With PBEsol, we obtain for In3N4Sc [P-43m, No. 215] a cell volume per atom of 15.2 Å³/atom.
Calculations on Si2Sn [P6/mmm, No. 191] (at 3 GPa) with PET-OMat-S (machine-learned potential) yield a cell volume per atom of 19.6 Å³/atom.